First-principles data

a-InGaZnO4, O atom (of a hydroxyl; neighbours Zn at 1.98 Å (which has 4 O), In at 2.20 Å (6 O), In at 2.46 Å (6 O); H at 0.980 Å; 0.98 Å from the defect) at interstitial H (charge +1; as a hydroxyl; nearest metals Zn at 2.4 Å, In at 2.7 Å, In at 2.9 Å, Zn at 2.9 Å and In at 2.9 Å); r2SCAN with a full core hole (remark: such values missed their lab check; a learned potential made the glass; includes a lasting rearrangement of the glass); O K-edge absorption onset shift relative to the same atom without the defect 1.61 eV; E_centroid(with defect) − E_centroid(without defect) for the same atom's O K-edge absorption 0.77 eV
a-In–Ga–Zn–O with cation ratio In:Ga:Zn = 2:2:1, Ga atom (bonded to 5 O; to 4 O without the defect; 2.38 Å from the defect) at interstitial H (charge -1; as a hydroxyl; nearest metals Ga at 2.4 Å, In at 2.6 Å, In at 2.7 Å, In at 3.2 Å and In at 3.2 Å); r²SCAN (remark: such values missed their lab check; a learned potential made the glass; metals trap two of the electrons, and in HSE06 such forms are almost never as stable as charge +1; includes a lasting rearrangement of the glass; the sign means little, as η is near 1); ⁷¹Ga QCC (C_Q) -11.3 MHz; EFG asymmetry parameter η 0.99
bixbyite In2O3 [Ia-3], P on In's site, in its lowest form at each charge; r²SCAN (remark: not checked against measurements); min eig(P_ij), elastic dipole tensor, q = +2, E_F − E_VBM = 0 (positive for expansion) -6.2 eV; intermediate principal double-force moment of the defect (elastic dipole, positive = expansive), charge +2, Fermi level at the top of the valence band -5.2 eV; maximum eigenvalue of the elastic dipole tensor P_ij for q = +2 and E_F = E_VBM (positive = expansive) 2.6 eV
zinc-blende GaSb [F-43m], As on Ga's site; HSE (remark: a further charge may be stable; a charge may not be stable); highest stable charge state 2 e
(2×1) Si0.5Ge0.5(100) with one hydrogen atom chemisorbed on each atom of the surface dimers, etch step (*Ge)(*GeH)(*Si)SiH + HF(g) → (*GeH)(*Si)SiHF + *GeH (HF breaking the Si-Ge back bond), at the Si that starts bonded to H at 1.49, Si at 2.36, Ge at 2.40 and Ge at 2.45 Å, whose 2.40 Å bond breaks, 1.22 nm² cell; r2SCAN+rVV10 (remark: one random arrangement of the alloy); Si–F distance of the newly created bond at the product geometry 1.61 Å; Ge–H distance of the newly created bond at the product geometry 1.53 Å
GeSe2 (amorphous), reaction Se-Se + HF → Se-F + H-Se of one molecule with one Se-Se bond, at one 2.36 Å bond picked as typical, with the attacked Se bonded to 1 Se and 1 Ge, and the leaving Se to 1 Ge and 1 Se at an angle of 98° to the bond; PBE0-D3(BJ) on r2SCAN+rVV10 geometries (remark: a learned potential made the glass; the attacked bond doesn't fully break; a higher saddle may lie on the way); calculated E_LUMO − E_HOMO at Γ for the TS cell 2.36 eV
substitutional chlorine impurity (Cl_O) in amorphous In-Ga-Zn-O of composition In:Ga:Zn = 3:1:1, at an O site originally bonded to Zn at 2.00 Å, Zn at 2.06 Å, In at 2.12 Å, In at 2.21 Å; r²SCAN (remark: a learned potential made the glass; not checked against measurements; one site in one model); O vacancy filling energy relative to ½Cl2 (q = 0 empty, q = +1 filled, E_F at the CBM, negative if exothermic) -2.75 eV; O vacancy filling energy relative to ½Cl2 (q = +2 empty, q = +1 filled, E_F at the CBM, negative if exothermic) -1.96 eV
orthorhombic NiSi [Pnma], pair of substitutional Al on the Si site and off-centre substitutional O on the Ni site, MnP type structure, 96-site supercell; PBEsol on rescaled r2SCAN geometries (remark: not checked against measurements; may include binding to the vacancy beside O; only an order of magnitude, with no vibrational entropy); log10 of the equilibrium association constant K = [XY]/([X][Y]) in dilute solution at 100 °C (pair and free-solute concentrations per host atom) 8.6; log10 of the equilibrium association constant K = [XY]/([X][Y]) in dilute solution at 400 °C (pair and free-solute concentrations per host atom) 5.0